r2SCAN gives RuAg2CuO4 (P2/m) a mean distance from the Ru site to its 6 nearest neighbours of 1.989 Å.
MACE-MPA-0 (machine-learned potential) predicts that Sr2MgGa2As4 (C2/m) (+3% shear strain between [100] and [010]) has an energy relative to the unstrained cell of 1.331 meV/atom and a shear stress of 0.586 GPa.